Simulation summary

DFT-PBEsol run on C at the Σ5 (001) twist GB in bcc Mo, A = 0.99 nm² per solute (remark: only its sign in r2SCAN was checked against measurements) finished: Rice-Wang change in the work of separation per solute atom (negative if embrittling) (solute at its most stable site on either fracture surface) = 0.07 eV
DFT (r2SCAN) run on Al-substituting Zn at the [001] symmetric tilt Σ5 (310) grain boundary in CsCl-type RuAl, A = 0.84 nm² per solute (remark: not checked against measurements) finished: Rice-Wang change in the work of separation per solute atom (negative if embrittling) (solute left where the cleavage finds it) = -0.10 eV, change in the work of separation per area (solute left where the cleavage finds it) = -0.02 J/m², free-surface segregation energy from a substitutional site in bulk RuAl (negative if bound) (solute left where the cleavage finds it) = -0.79 eV
RPBE run on C at the Σ7 (111) twist grain boundary in fcc Cu, one solute atom per 1.16 nm² (remark: only its sign in r2SCAN was checked against measurements) finished: Rice-Wang change in the work of separation per solute atom (negative if embrittling) (solute at its most stable site on either fracture surface) = 0.22 eV
RPBE run on S substituting for Co at the Σ9 (221)[1-10] symmetric tilt grain boundary in fluorite CoSi2, A = 1.27 nm² per solute (remark: not checked against measurements) finished: Rice-Wang change in the work of separation per solute atom (negative if embrittling) (solute left where the cleavage finds it) = -2.20 eV
DFT (r2SCAN) run on Au at the coincidence interface of Cu(111) with bcc Ta(110), one solute atom per 0.78 nm², matched at 14:10 surface cells, rotated by 10.2°, Ta strained by 3.1% and -2.7% (remark: this method missed its lab check; an idealized interface, with no sites tried inside the Ta; the conductor would break within itself first) finished: Rice-Wang change in the work of separation per solute atom (negative if embrittling) (solute on the Cu fracture surface) = -0.25 eV, change in the work of separation per area (solute on the Cu fracture surface) = -0.05 J/m²
DFT (r2SCAN) run on interfacial B at coincident Mo(110)/w-AlN(000-1) (N-terminated), Γ = 1/0.84 atoms/nm², 6:5 interface supercell, twisted by 19.5°, AlN lattice strained 1.4% and -0.6% (remark: this method missed its lab check; an idealized interface, with no sites tried inside the AlN) finished: Rice-Wang change in the work of separation per solute atom (negative if embrittling) (solute on the Mo fracture surface) = 0.07 eV, change in the work of separation per area (solute on the Mo fracture surface) = 0.01 J/m²
DFT (r2SCAN) run on fluorine at the coincidence-lattice interface of molybdenum (110) with the titanium-terminated (111) face of TiN, Γ = 1/0.98 atoms/nm², 14:13 interface supercell, twisted by 0.8°, TiN lattice strained 0.2% and -2.7% (remark: this method missed its lab check; an idealized interface, with no sites tried inside the TiN) finished: Rice-Wang change in the work of separation per solute atom (negative if embrittling) (solute on the TiN fracture surface) = -3.50 eV, change in the work of separation per area (solute on the TiN fracture surface) = -0.57 J/m²
DFT-PBEsol run on fcc Ir Σ9 (221)[1-10] symmetrical tilt grain boundary with Th impurity, A = 0.89 nm² per solute (remark: only its sign in r2SCAN was checked against measurements) finished: Rice-Wang change in the work of separation per solute atom (negative if embrittling) (solute left where the cleavage finds it) = -1.95 eV
DFT-PBEsol run on interstitial B at the Σ9 (221)[1-10] symmetric tilt grain boundary in CsCl-type NiAl, A = 0.74 nm² per solute (remark: not checked against measurements; the cut leaves faces that lie above the crystal's plain ones) finished: Rice-Wang change in the work of separation per solute atom (negative if embrittling) (solute at its most stable site on either fracture surface) = -2.09 eV
RPBE run on substitutional S on Mo sites at the (114)[1-10] symmetric tilt grain boundary of C11b-MoSi2, A = 0.81 nm² per solute (remark: not checked against measurements; the fracture surfaces are metastable) finished: Rice-Wang change in the work of separation per solute atom (negative if embrittling) (solute at its most stable site on either fracture surface) = -4.18 eV
RPBE run on Mn at the (10-12)[1-210] symmetric tilt grain boundary in hcp Ru, one solute atom per 0.69 nm² (remark: only its sign in r2SCAN was checked against measurements) finished: Rice-Wang change in the work of separation per solute atom (negative if embrittling) (solute left where the cleavage finds it) = 0.08 eV
DFT (r2SCAN) run on nitrogen at the coincidence-lattice interface of copper (111) with the tantalum-terminated (0001) face of WC-type TaN, Γ = 1/0.66 atoms/nm², 4:3 interface supercell, twisted by 30°, TaN lattice strained -0.6% and -0.6% (remark: this method missed its lab check; an idealized interface, with no sites tried inside the TaN; the host has moments that may be an artifact; the conductor would break within itself first) finished: Rice-Wang change in the work of separation per solute atom (negative if embrittling) (solute on the TaN fracture surface) = -2.02 eV, change in the work of separation per area (solute on the TaN fracture surface) = -0.49 J/m²
DFT (r2SCAN) run on interfacial Cl in the Ir(111)/Si3N4(0001) coincidence interface (beta polymorph of Si3N4), Γ = 1/1.60 atoms/nm², 25:3 interface supercell, twisted by 30°, Si3N4 lattice strained 3.2% and 3.2% (remark: this method missed its lab check; an idealized interface, with no sites tried inside the Si3N4; may not be fully relaxed) finished: Rice-Wang change in the work of separation per solute atom (negative if embrittling) (solute on the Ir fracture surface) = -2.02 eV, change in the work of separation per area (solute on the Ir fracture surface) = -0.20 J/m²
DFT-PBEsol run on S at the coincidence interface of Ir(111) with TiN(001), one solute atom per 1.02 nm², matched at 16:11 surface cells, rotated by 4.3°, TiN strained by 3.6% and 0.3% (remark: the same calculation in r2SCAN missed its lab check; an idealized interface, with no sites tried inside the TiN) finished: Rice-Wang change in the work of separation per solute atom (negative if embrittling) (solute on the TiN fracture surface) = -1.13 eV
DFT-PBEsol run on phosphorus impurity at the CSL Σ5 (310)[001] symmetric tilt boundary in fcc rhodium, A = 0.91 nm² per solute (remark: only its sign in r2SCAN was checked against measurements) finished: Rice-Wang change in the work of separation per solute atom (negative if embrittling) (solute at its most stable site on either fracture surface) = -0.81 eV
RPBE+D4 run on O at the coincidence interface of Ir(111) with two sheets of graphene, one solute atom per 0.83 nm², matched at 13:16 surface cells, rotated by 13.9°, graphene strained by -0.5% and -0.5% (remark: the same calculation in r2SCAN missed its lab check; an idealized interface, with no sites tried inside the graphene) finished: Rice-Wang change in the work of separation per solute atom (negative if embrittling) (solute on the Ir fracture surface) = -0.33 eV
DFT (r2SCAN) run on nitrogen segregated at the Ir(111)∥Ti(0001) coincidence interface, A = 1.02 nm² per solute, coincidence lattice of 16:13 surface meshes, azimuthal rotation 13.9°, Ti strained by 2.7% and 2.7% (remark: this method missed its lab check; an idealized interface, with no sites tried inside the Ti; the interface's composition is only metastable; a lower structure may exist; the conductor would break within itself first) finished: Rice-Wang change in the work of separation per solute atom (negative if embrittling) (solute on the Ir fracture surface) = 1.96 eV, change in the work of separation per area (solute on the Ir fracture surface) = 0.31 J/m²
DFT (r2SCAN) run on silicon segregated at the Mo(110)∥Ti(0001) coincidence interface, A = 1.05 nm² per solute, coincidence lattice of 15:14 surface meshes, azimuthal rotation 0.4°, Ti strained by 1.4% and -0.6% (remark: this method missed its lab check; an idealized interface, with no sites tried inside the Ti; the partner has distorted; the host has moments that may be an artifact) finished: Rice-Wang change in the work of separation per solute atom (negative if embrittling) (solute on the Ti fracture surface) = 1.51 eV, change in the work of separation per area (solute on the Ti fracture surface) = 0.23 J/m²
rev-vdW-DF2 run on Ru(0001)/double-layer graphene coincidence interface containing C, one solute atom per 0.82 nm², matched at 13:16 surface cells, rotated by 13.9°, graphene strained by -1% and -1% (remark: the same calculation in r2SCAN missed its lab check; an idealized interface, with no sites tried inside the graphene) finished: Rice-Wang change in the work of separation per solute atom (negative if embrittling) (solute on the graphene fracture surface) = 4.99 eV
RPBE run on oxygen interstitial impurity at the (110) twin interface in MnP-type NiSi, A = 0.68 nm² per solute (remark: not checked against measurements; the fracture surfaces are metastable) finished: Rice-Wang change in the work of separation per solute atom (negative if embrittling) (solute at its most stable site on either fracture surface) = -2.22 eV
RPBE run on F at the coherent Ir(111)/Ru(0001) interface, A = 0.77 nm² per solute, coincidence lattice of 1:1 surface meshes, azimuthal rotation 0°, Ru strained by 0.5% and 0.5% (remark: the same calculation in r2SCAN missed its lab check; an idealized interface, with no sites tried inside the Ru; the conductor would break within itself first) finished: Rice-Wang change in the work of separation per solute atom (negative if embrittling) (solute on the Ir fracture surface) = -4.03 eV
RPBE run on C interstitial at the coincidence-site-lattice interface between Al3Sc(111) and Ta-terminated TaN(0001) with the WC structure, Γ = 1/0.87 atoms/nm², 1:4 interface supercell, twisted by 0°, TaN lattice strained -1.6% and -1.6% (remark: the same calculation in r2SCAN missed its lab check; an idealized interface, with no sites tried inside the TaN; a lower, rearranged form isn't counted; the conductor would break within itself first) finished: Rice-Wang change in the work of separation per solute atom (negative if embrittling) (solute on the TaN fracture surface) = -0.68 eV
RPBE run on W substituting for Al at the Σ3 (111)[1-10] symmetric tilt grain boundary in CsCl-type IrAl, one solute atom per 0.62 nm² (remark: not checked against measurements; the fracture surfaces are metastable) finished: Rice-Wang change in the work of separation per solute atom (negative if embrittling) (solute left where the cleavage finds it) = 1.54 eV
r2SCAN+rVV10 run on Cu(111)/double-layer graphene coincidence interface containing O, one solute atom per 0.66 nm², matched at 12:13 surface cells, rotated by 16.1°, graphene strained by -1.5% and -1.5% (remark: the same calculation in r2SCAN missed its lab check; an idealized interface, with no sites tried inside the graphene) finished: Rice-Wang change in the work of separation per solute atom (negative if embrittling) (solute on the Cu fracture surface) = -0.18 eV, change in the work of separation per area (solute on the Cu fracture surface) = -0.04 J/m²
DFT-PBEsol run on Ti at the Σ5 (310)[001] symmetric tilt grain boundary in fcc Al, one solute atom per 1.01 nm² (remark: only its sign in r2SCAN was checked against measurements; may depend on the cell's size) finished: Rice-Wang change in the work of separation per solute atom (negative if embrittling) (solute at its most stable site on either fracture surface) = -0.04 eV
RPBE run on substitutional Cl on Si sites at the (114)[1-10] symmetric tilt grain boundary of C11b-WSi2, A = 0.82 nm² per solute (remark: not checked against measurements) finished: Rice-Wang change in the work of separation per solute atom (negative if embrittling) (solute left where the cleavage finds it) = -2.97 eV
DFT (r2SCAN) run on S substituting for W at the coincidence interface of tetragonal WSi2(110) with Si-terminated 3C-SiC(111), Γ = 1/0.71 atoms/nm², 4:9 interface supercell, twisted by 0.2°, SiC lattice strained -1.7% and -2.5% (remark: this method missed its lab check; an idealized interface, with no sites tried inside the SiC) finished: Rice-Wang change in the work of separation per solute atom (negative if embrittling) (solute on the WSi2 fracture surface) = -1.68 eV, change in the work of separation per area (solute on the WSi2 fracture surface) = -0.38 J/m²
r2SCAN+rVV10 run on interstitial O at the coincidence interface of Pnma NiSi(010) with two sheets of graphene, one solute atom per 1.13 nm², matched at 4:21 surface cells, rotated by 12.6°, graphene strained by 2.4% and 1% (remark: the same calculation in r2SCAN missed its lab check; an idealized interface, with no sites tried inside the graphene) finished: Rice-Wang change in the work of separation per solute atom (negative if embrittling) (solute on the graphene fracture surface) = 4.55 eV, change in the work of separation per area (solute on the graphene fracture surface) = 0.64 J/m²
DFT (r2SCAN) run on Si-site P at the coincidence heterointerface of CoSi2(111) (Si termination) with TaN(0001) (WC prototype, N termination), Γ = 1/0.86 atoms/nm², 7:12 interface supercell, twisted by 10.9°, TaN lattice strained -2.2% and -2.2% (remark: this method missed its lab check; an idealized interface, with no sites tried inside the TaN; a lower structure may exist; the clean interface may be only metastable; the conductor would break within itself first; the fracture surfaces are metastable) finished: Rice-Wang change in the work of separation per solute atom (negative if embrittling) (solute on the CoSi2 fracture surface) = -0.64 eV, change in the work of separation per area (solute on the CoSi2 fracture surface) = -0.12 J/m²
RPBE run on interstitial C at the coincidence interface of tetragonal MoSi2(110) with Ru(0001), one solute atom per 1.24 nm², matched at 7:19 surface cells, rotated by 4.2°, Ru strained by 1.6% and 1.3% (remark: the same calculation in r2SCAN missed its lab check; an idealized interface, with no sites tried inside the Ru; the conductor would break within itself first) finished: Rice-Wang change in the work of separation per solute atom (negative if embrittling) (solute on the Ru fracture surface) = -0.96 eV
r2SCAN+rVV10 run on interstitial O at the coincidence interface of C54 TiSi2(001) with two sheets of graphene, one solute atom per 0.59 nm², matched at 1:4 surface cells, rotated by 0.1°, graphene strained by -2.8% and -3.4%, with a the shortest axis and c the longest (remark: the same calculation in r2SCAN missed its lab check; an idealized interface, with no sites tried inside the graphene) finished: Rice-Wang change in the work of separation per solute atom (negative if embrittling) (solute on the graphene fracture surface) = 5.00 eV, change in the work of separation per area (solute on the graphene fracture surface) = 1.36 J/m²
RPBE run on C substituting for Si at the coincidence interface of C54 TiSi2(001) with Si-terminated 3C-SiC(111), 1 solute atom/0.59 nm², supercell matching 3:7 surface cells, rotation θ = 10.7°, ε(SiC) = 1.6%, 1%, with a < b < c (remark: the same calculation in r2SCAN missed its lab check; an idealized interface, with no sites tried inside the SiC; includes a transfer of charge that parted faces wouldn't have) finished: Rice-Wang change in the work of separation per solute atom (negative if embrittling) (solute on the SiC fracture surface) = 0.89 eV